First-principles data

Ru(0001) with a terrace Cl coverage of 1.0 nm⁻², etch step *RuO2Cl + *Cl → RuO2Cl2(g) (the Ru is an adatom, and takes Cl from the terrace), lateral cell area of 1.01 nm² / rev-vdW-DF2//r2SCAN+rVV10 (remark: not checked against measurements; a structure isn't fully relaxed; the initial surface has a lower form) / reaction energy (to the adsorbed product in its lowest form found) 0.36 eV
reaction Mo((CH3)3CN)2(N(CH3)2)2* → Mo((CH3)3CN)2(N(CH3)2)* + N(CH3)2* on Mo(111) / r2SCAN+rVV10//rev-vdW-DF2 (remark: this method puts whole depositions too far uphill) / reaction energy (each species adsorbed separately) -1.79 eV